orthorhombic IrSi [Pnma, no. 62], free-standing wire, 0.58 nm across and running along [010],, 6 atoms per repeat, as Ir3Si3 by r²SCAN (remark: magnetic here, unlike the bulk, perhaps spuriously; its moments gain little, and may vanish with more k-points) → density of states at the Fermi level 0.263 states/(eV atom)
gaseous TeO2Br2⁺, doublet, cation of: dibromodioxotellurium by ωB97X-D3(BJ) → shortest Te-O distance (center to ligand) 1.750 Å, longest Te-O distance (center to ligand) 1.914 Å, Te-Br distance (center to ligand) 2.375 Å, Br-Te-Br angle 107 degrees, smallest Br-Te-O angle 96 degrees, largest Br-Te-O angle 119 degrees
gas-phase oxidative addition MoCp(CO)(NO) + HCl → MoHCpCl(CO)(NO) by CCSD(T)//ωB97X-D3(BJ) (ωB97X-V for some structures) (remark: the same calculation in ωB97M-V missed its lab check on transition metals' reaction enthalpies) → reaction enthalpy at 298 K -165.6 kJ/mol
loss of one I atom from adsorbed MoO2I2 to the Mo(110) surface, leaving MoO2I* and I* by r2SCAN+rVV10//rev-vdW-DF2 (remark: this method puts whole depositions too far uphill; a bond is so stretched that an adsorbate may be little more than its pieces) → reaction energy (each species adsorbed separately) -0.30 eV
zinc-blende Si0.5Ge0.5, B–vacancy complex (BGe–VSi), an ordered alloy, net spin 1 μB at charge 0 and 2 μB at charge -1 by HISS (remark: the spin is unsure; such values missed their lab check) → emission width at 0 K (electron capture at charge 0) 0.10 eV
protolytic elimination of CH3CHCH2 from Rh(CH2CHCH2)(CO)2 + HCl to form RhCl(CO)2 in the gas phase by ωB97X-D3(BJ) → activation entropy at 298 K and 1 bar (from separated reactants, singlet path) -144.4 J/(mol K), zero-point contribution to the activation enthalpy (from separated reactants, singlet path) 1.7 kJ/mol
bare Cu(100), ordered monolayer of the phosphonic acid C12H27O3P (R-PO(OH)2 → RPO3* + H2, R = dodecyl), 3.94 molecules per nm², 1 per cell by rev-vdW-DF2 (remark: this kind of calculation missed its lab check; such tilts were far too large) → tilt of the tails from the surface normal 43 degrees
[Al(NO3)(OH)(H2O)4]⁺(aq), octahedral, singlet, ligand bound by 1 O; ligand, in any protonation state: nitrate by B3LYP-D4/C-PCM with no outer waters → bond length from Al to the ligand's O 1.973 Å, bond length from Al to hydroxide 1.764 Å, shortest bond length from Al to water 1.920 Å, longest bond length from Al to water 1.959 Å
CCH2CH2C adsorbed on Ir(211) precovered with 3.7 O per nm², 1.09 nm² cell by optB88-vdW//rev-vdW-DF2 (remark: the same calculation in rev-vdW-DF2 missed its lab check on clean surfaces) → formation energy (against CH4(g) and H2(g)) 3.30 eV, change in adsorption energy from the clean surface (positive if weaker) 0.66 eV
BN [F-43m], interstitial N, charge +1, spin 1, about D2d symmetry, nucleus: B with 4 N at 1.56 to 1.59 Å, 3.85 Å from the atom with the most spin, mean of 4 alike by HSE (remark: in a test radical the isotropic part was over 25% off the all-electron value) → principal ¹¹B hyperfine value (smallest in size) 0.35 MHz, principal ¹¹B hyperfine value (middle in size) -0.60 MHz, principal ¹¹B hyperfine value (largest in size) -0.66 MHz, core-polarization part of the isotropic ¹¹B hyperfine coupling 0.00 MHz
amorphous InGaZnO4, Ga atom (bonded to 4 O; 3.29 Å from the defect) at an O vacancy holding one H (charge -1; as H on metal; the missing O was bonded to 1 In, 1 Ga and 1 Zn; nearest metals In at 1.6 Å, Ga at 1.7 Å, Zn at 2.5 Å, Zn at 2.7 Å and Ga at 3.7 Å) by r²SCAN (remark: such values missed their lab check; a learned potential made the glass; metals trap two of the electrons, and in HSE06 such forms are almost never as stable as charge +1) → quadrupole coupling C_Q of ⁷¹Ga 9.0 MHz, field-gradient asymmetry η 0.16
Si(100)-(2×1) with every dimer capped by one OH and one H, the OH groups aligned on one side of the row, surface Si atom (bonded to H and 2 Si, and to C of the adsorbate; 1.4 Å below the adsorbate-free surface's top heavy atom) beside reacted acetylacetone (enol) (inserted into a surface Si-Si bond), coverage 0.85 per nm² by r2SCAN+rVV10 (remark: other products may be lower) → bond length Si-H 1.50 Å, bond length Si-Si 2.36 Å, bond length Si-C (to the adsorbate) 1.95 Å
In-Ga-Zn oxide (amorphous, 1:2:1 metal atomic ratio), O atom (bonded to 1 In and 2 Ga; to 2 In and 1 Ga without the defect; 1.48 Å from the defect) at an O vacancy (charge +2; the missing O was bonded to 1 In and 2 Ga; nearest metals Ga at 2.0 Å, In at 2.4 Å, Ga at 2.6 Å, Zn at 2.6 Å and In at 3.2 Å) by r²SCAN (remark: not checked against measurements; a learned potential made the glass; includes a lasting rearrangement of the glass; without the cell's charged background, about 0.2 eV higher per unit of positive charge; with the core hole its sign may differ) → initial-state O 1s binding-energy shift (relative to its element's mean in the defect-free film) 0.86 eV, initial-state O 1s binding-energy shift (relative to the same atom without the defect) 0.39 eV
amorphous InGaO_x (In/Ga = 1/1), In atom (neighbours O at 2.14, 2.15, 2.16, 2.18, 2.18 and 2.23 Å; nearest metal Ga at 3.04 Å; 4.71 Å from the defect) at an O vacancy (charge +1; the missing O was bonded to 2 In and 1 Ga; nearest metals Ga at 1.7 Å, In at 1.9 Å, In at 2.7 Å, Ga at 3.1 Å and Ga at 3.3 Å) by r²SCAN (remark: not checked against measurements; a learned potential made the glass; this method's Ga and In couplings were 30 to 70% too small in two measured radicals; the isotropic part lacks core polarization; this form is never the stable one in HSE06) → isotropic ¹¹⁵In hyperfine coupling 56.1 MHz, principal ¹¹⁵In hyperfine value (smallest in size) 53.2 MHz, principal ¹¹⁵In hyperfine value (middle in size) 53.4 MHz, principal ¹¹⁵In hyperfine value (largest in size) 61.7 MHz
In-Ga-Zn oxide (amorphous, 2:1:3 metal atomic ratio), Ga atom (bonded to 4 O; 3.64 Å from the defect) at an O vacancy (charge 0; the missing O was bonded to 2 In, 1 Ga and 1 Zn; nearest metals In at 1.9 Å, In at 2.2 Å, Ga at 2.4 Å, Zn at 3.0 Å and Zn at 3.4 Å) by r²SCAN (remark: not checked against measurements; a learned potential made the glass; includes a lasting rearrangement of the glass; with the core hole its sign may differ) → initial-state Ga 1s binding-energy shift (relative to its element's mean in the defect-free film) -0.03 eV, initial-state Ga 1s binding-energy shift (relative to the same atom without the defect) 0.10 eV
thermal AB-cycle ALD of NbSi2 (A = Nb(CH3O)5, B = SiH3N(CH3)2) on Si-terminated NbSi2(10-12), doses: 10 Pa for 2 s then 100 Pa for 10 s, with 5 s purges by a mean-field microkinetic model on optB88-vdW//rev-vdW-DF2 (worse than guessing on published processes) (remark: this model missed its lab check; growth from the precursor alone may be false; the model has no sink for the precursor's carbon, so any that stays limits growth; saturation is unsure, as dense layers rebuild the surface; no growth of NbSi2, with solid C favoured; that may be false, as this functional puts deposition too far uphill; not yet steady) → net Nb growth per cycle (100 °C) 0.00 atoms/nm², net Si growth per cycle (100 °C) 0.0086 atoms/nm², net Nb growth per cycle (200 °C) 0.00 atoms/nm², net Si growth per cycle (200 °C) 0.00 atoms/nm², net Nb growth per cycle (400 °C) 0.13 atoms/nm², net Si growth per cycle (400 °C) 0.27 atoms/nm²